{"formula": "BaFe2PAs", "sg": "I4mm", "case": "(1 0 0) face, 5.8 Å film", "xc": "WC", "remark": "doubtful: it includes the strain energy of another functional's geometry", "surface energy σ [J/m^2]": 1.75}
{"formula": "TiGeSi", "sg": "C2/c", "case": "(0 0 1) face, 6.5 Å film", "xc": "PET-OMAD-S (machine-learned potential)", "surface energy σ [J/m^2]": 1.84}
{"formula": "MoP", "sg": "P-6m2", "case": "(11-20) face, 9.7 Å film", "xc": "WC", "remark": "doubtful: it includes the strain energy of another functional's geometry", "surface energy σ [J/m^2]": 2.68}
{"formula": "Si2CN4", "sg": "Aea2", "case": "(1 0 0) face, 13.8 Å film", "xc": "DFT-PBEsol", "surface energy σ [J/m^2]": 1.32}